First-principles data

Crystal, Space group, Case, Method, Remark, Result
wurtzite ZnO, P63mc, "Mg on Zn's site next to interstitial H, charge +1, Cs symmetry, local vibrational mode: the 5th highest of 7 found about its light atoms, in a phonon gap", DFT-r2SCAN, "its lab check passed, but had no case like this", harmonic isotopic frequency shift on replacing ²⁴Mg with ²⁶Mg at the defect's Mg site -1.7 cm⁻¹; change in harmonic vibrational frequency on ¹⁸O labelling of one ¹⁶O lying 0.97 Å from the H of the defect -10.1 cm⁻¹
polar orthorhombic (Pca21) ZrO2 with Cd on 3.12% of the cation sites and compensating vacancies on 1.56% of the O sites, -, "stress-free, one quasi-random Zr31CdO63 cell", DFT-HSE06, not checked against measurements, calculated band gap E_g (counting any defect levels) 4.73 eV